Computed values

crystal  case  theory  remark  etch product desorption energy [eV]
fluorinated monoclinic HfO2(-111), with 18.3 F per nm²  reaction Hf(HCOO)4* → Hf vacancy + Hf(HCOO)4(g) at a top Hf atom (originally bonded to 6 F; already out on the surface, 6.3 Å from its lattice site), in a rebuilt form of the surface, 1.31 nm² cell  HSE06-D3(BJ)//r2SCAN+rVV10  not checked against measurements; the last uptake includes an O atom's return to its site; the surface has many rebuilt forms, and lower ones may exist; the surface is metastable, as it has a lower form  4.20